| Crystal | Case | Theory | Remark | ⁷¹Ga quadrupolar coupling constant C_Q [MHz] | η (EFG) |
|---|---|---|---|---|---|
| low-density a-InGaZnO4 model with ρ = 4.75 g·cm⁻³ | Ga atom (bonded to 4 O; 3.84 Å from the defect) at an O vacancy (charge 0; the missing O was bonded to 1 In and 2 Ga; nearest metals In at 1.6 Å, Ga at 1.6 Å, Ga at 2.5 Å, Ga at 3.3 Å and Ga at 3.6 Å) | r²SCAN | such values missed their lab check; a learned potential made the glass; includes a lasting rearrangement of the glass | -18.5 | 0.32 |